Computed values

| Formula | Symmetry | System | Theory | Remark | Result |
|---|---|---|---|---|---|
| Zn5Te2SSe2 | P1 | P atom occupying a Te lattice site (site 2 of 2), doped with 16.7% phosphorus | r2SCAN | - | lattice constant a 5.725 Å; lattice constant b 7.014 Å; lattice constant c 7.040 Å; mean distance from the doped site to its 4 nearest neighbours 2.314 Å; change in volume per atom -2.457 % |
| YSeO3F | P21/c | Ga atom occupying a Se lattice site, site fraction 1/4 | r2SCAN | - | net spin moment of the cell 1 μB; largest spin moment on one atom 0.279 μB |
| CoAlCl6 | - | neutral Al vacancy in a sheet, 32-atom host supercell | HSE06 | doubtful: the cells may be in different spin or electronic states, so their differences needn't come from the stated change | electron affinity 7.37 eV |
| ZrTa3C4 | I4/mmm | neutral Ta vacancy (site 2 of 2), 32-atom supercell, referenced to the pure elements | r2SCAN | - | formation energy 4.64 eV |
| AgInSiSe4 | I-4 | - | PET-OMat-S+D3(BJ) (machine-learned potential) | - | bulk modulus 36 GPa |
| Ca2MnTaO6 | P21/m | - | r2SCAN | - | largest spin moment on one atom 3.477 μB |
| Sc2C(11-20) | P-3m1 | d_slab = 11.5 Å | HSEsol | doubtful: it includes the strain energy of another functional's geometry | surface energy 1.80 J/m² |
| YCuSi3(110) | P2/m | d_slab = 8.4 Å | HSE06 | doubtful: it includes the strain energy of another functional's geometry | surface energy 0.99 J/m² |